Calculated properties

CdIn2PbO6 (R3) was studied in r2SCAN+rVV10, where its ΔEf equals -1.53 eV/atom.
Within r2SCAN+SOC, trigonal InGa2N2As (P3m1) (remark: doubtful: it includes the strain energy of another functional's geometry) is found to have a ΔEf of -0.19 eV/atom.